{"formula": "HgCs2Po2", "sg": "No. 12", "case": "ε_[001] = +0.5%, uniaxial", "xc": "DFT-HSE06", "theoretical Eg [eV]": 1.46}